First-principles data

GaAlGe2Se2 (P2/m, #10)
functional: DFT-LDA
mean electron effective mass: 0.09 electron masses

Sn2PbCaTe2S2 (Imma, #74)
functional: DFT (r2SCAN)
remark: doubtful: the gap is so narrow that the bands may be inverted
mean electron effective mass: 0.17 electron masses

NbTaSbO7F (Amm2, #38)
functional: DFT (PBEsol)
mean electron effective mass: 0.32 electron masses

Ag2Ba2S2Se (C2/m, #12)
functional: rMS-RPBEl
mean electron effective mass: 0.29 electron masses

Cs2PoCl2Br4 (I4/mmm, #139)
functional: hybrid DFT (HSE06)
mean electron effective mass: 0.56 electron masses

NiSr4S6 (R-3c, #167)
functional: DFT (PBEsol)
mean electron effective mass: 0.61 electron masses

cupric molybdate (Cmcm, #63)
functional: r2SCAN+rVV10
remark: doubtful
mean electron effective mass: 3.92 electron masses

NiBi2Sr2Te2O12 (R-3, #148)
functional: DFT (r2SCAN)
mean electron effective mass: 1.72 electron masses

SrBa5S6 (C2/m, #12)
functional: DFT (r2SCAN)
remark: doubtful
mean electron effective mass: 0.45 electron masses

Hf2Cu2In2SeS5 (Pm, #6)
functional: DFT (r2SCAN)
remark: doubtful
mean electron effective mass: 0.82 electron masses

Rb2GeBr2I2 (I4/mmm, #139)
functional: DFT (PBEsol)
mean electron effective mass: 0.17 electron masses

Ra2GeO4 (I4/mmm)
functional: DFT (PBEsol)
mean electron effective mass: 0.31 electron masses

ZnMgC2N4 (I212121, #24)
functional: mBJ
mean electron effective mass: 0.94 electron masses

germanium(II) iodide (R-3m, #166)
functional: rVV10
mean electron effective mass: 0.28 electron masses

Ge8Sn4SeSTe10 (Cm, #8)
functional: DFT-LDA
remark: doubtful: the cells may differ in a second way, such as a distortion that only some of them made, so their differences needn't come from the stated change
mean electron effective mass: 0.21 electron masses

SnMgCa2BaSiO8 (P3, #143)
functional: hybrid DFT (HSE06)
mean electron effective mass: 0.49 electron masses

Lu3Li3Se5S (Cm, #8)
functional: r2SCAN+rVV10
remark: doubtful
mean electron effective mass: 0.41 electron masses

HgPF6Br (P1, #1)
functional: HSE12+SOC
mean electron effective mass: 0.46 electron masses

In6AsP5 (P31m, #157)
functional: DFT (PBEsol)
mean electron effective mass: 0.04 electron masses

ordered W0.5Mo0.5Te2 (Cmm2, #35), two-dimensional structure, 1 monolayer
functional: rev-vdW-DF2
mean electron effective mass: 0.41 electron masses

Mo2WSe4Te2 (Cm, #8), two-dimensional structure, 1 monolayer
functional: rev-vdW-DF2
remark: doubtful
mean electron effective mass: 0.60 electron masses

GaGeO3 (P-31m)
functional: DFT-LDA
mean electron effective mass: 0.26 electron masses

lithium yttrium fluoride (I41/a, #88)
functional: DFT (r2SCAN)
mean electron effective mass: 0.64 electron masses

HgCdGeTe4 (C2, #5)
functional: DFT (PBEsol)
mean electron effective mass: 0.10 electron masses

Sn2SiGeO6 (C2/m)
functional: rev-vdW-DF2
mean electron effective mass: 0.50 electron masses

tolovkite (IrSbS) (P213)
functional: TASK
mean electron effective mass: 1.09 electron masses

In2Se2S3 (C2/m)
functional: DFT-LDA
mean electron effective mass: 0.21 electron masses

CdSrAsI (R-3m, #166)
functional: DFT (r2SCAN)
mean electron effective mass: 0.15 electron masses

Ga4In2Te3S3 (Cm, #8)
functional: r2SCAN+D3(BJ)-ATM
mean electron effective mass: 0.32 electron masses

Al5InAs6 (C2, #5)
functional: DFT-LDA
mean electron effective mass: 0.31 electron masses

Li4BaBiSb (P2/m)
functional: DFT (PBEsol)
remark: doubtful
mean electron effective mass: 0.36 electron masses

Ca2Sr2SiGe (Imma, #74)
functional: DFT-LDA
remark: doubtful: the gap is so narrow that the bands may be inverted
mean electron effective mass: 0.32 electron masses